crystal; space group; system; method; remark; E_surf [J m-2]
Nb48Si15As; P1; (1-10) surface; DFT (r2SCAN); -; 2.16
Sc5Ge4; Pnma; (010) surface; DFT (PBEsol); -; 1.32
ZrCrSi; Pnma; (111) surface; DFT (r2SCAN); -; 2.17
V2FeGe; P42/mmc; (111) surface; DFT (r2SCAN); -; 2.28
half-Heusler ThNiSn; -; (210) surface, non-spin-polarized; DFT (r2SCAN); may be polar; 1.49
Co2N; P4/mmm; (110) surface; DFT (r2SCAN); -; 1.18
TiFeCo4Si2; P4/mmm; (113) surface; DFT (r2SCAN); -; 2.61
SrMnO3; Pm-3m; (211) surface; DFT (r2SCAN); may be polar; 2.08
TlZrTe2; P-3m1; (10-12) surface; r2SCAN+rVV10; -; 0.44
hexagonal ZrO; -; (11-22) surface; DFT (r2SCAN); -; 1.77
La5Si3; P63/mcm; (10-12) surface; r2SCAN+rVV10; -; 0.96
NaLuTi2O6; Pmn21; (010) surface; DFT (r2SCAN); -; 1.04
hexagonal HoInO3; -; (21-30) surface; DFT (r2SCAN); -; 1.14
MgTaIr2; I4/mmm; (101) surface; DFT (r2SCAN); -; 2.42
Hf7TiSn8O32; Fmmm; (001) surface; DFT (r2SCAN); -; 1.43
YRe2; P63/mmc; (10-10) surface; r2SCAN+rVV10; -; 2.42